{"formula": "Pb2SnTiO6", "sg": "P4mm", "case": "started as Cm", "xc": "DFT-PBEsol", "total energy with respect to the P4mm structure [meV/atom]": 0.00}
{"formula": "Pb2ZrSnO6", "sg": "R3m", "xc": "SCAN", "remark": "doubtful: it includes the strain energy of another functional's geometry", "total energy with respect to the P4mm structure [meV/atom]": -17.86}
{"formula": "Pb2HfTiO6", "sg": "P4mm", "case": "space group Cm before optimization", "xc": "DFT-PBE", "total energy with respect to the P4mm structure [meV/atom]": 0.00}
{"formula": "CaTiO3", "sg": "Amm2", "xc": "rigid-ion Morse (force field)", "total energy with respect to the P4mm structure [meV/atom]": 0.00}
{"formula": "CuInO2", "sg": "Pna21", "xc": "SevenNet-l3i5 (machine-learned potential)", "total energy with respect to the P4mm structure [meV/atom]": -171.3}
{"formula": "ZnBi2TiO6", "sg": "Amm2", "xc": "DFT-r2SCAN", "remark": "doubtful: it includes the strain energy of another functional's geometry", "total energy with respect to the P4mm structure [meV/atom]": 8.56}
{"formula": "cubic PbTiO3", "case": "Pm-3m starting model", "xc": "WC", "remark": "doubtful: it includes the strain energy of another functional's geometry", "total energy with respect to the P4mm structure [meV/atom]": 15.33}
{"formula": "cubic PbZrO3", "sg": "Pm-3m", "case": "input space group Pmmm, No. 47", "xc": "DFT-PBE", "total energy with respect to the P4mm structure [meV/atom]": 38.23}
{"formula": "AgBiO2", "sg": "C2/m", "xc": "revPBE", "remark": "doubtful: it includes the strain energy of another functional's geometry", "total energy with respect to the P4mm structure [meV/atom]": -231.4}
{"formula": "KNbO3", "sg": "Amm2", "case": "started as Amm2", "xc": "DFT-PBE", "remark": "doubtful: it includes the strain energy of another functional's geometry", "total energy with respect to the P4mm structure [meV/atom]": -2.82}
{"formula": "L10 NiFe", "sg": "P4/mmm", "xc": "EAM (force field)", "total energy with respect to the P4mm structure [meV/atom]": -51.80}
{"formula": "cubic BaTiO3", "sg": "Pm-3m", "xc": "DFT-PBEsol", "total energy with respect to the P4mm structure [meV/atom]": 3.94}
{"formula": "CuPt-ordered InAs0.5Sb0.5", "xc": "PBEsol+D3(BJ)", "remark": "doubtful: it includes the strain energy of another functional's geometry", "total energy with respect to the P4mm structure [meV/atom]": -56.54}
{"formula": "Ba2SnTiO6", "sg": "P4mm", "case": "starting from the Pm structure", "xc": "DFT-r2SCAN", "total energy with respect to the P4mm structure [meV/atom]": 0.00}